Computed values

## MoRh$_{5}$ in Cmmm, orthorhombic
r2SCAN results
volume: 14 Å^3/atom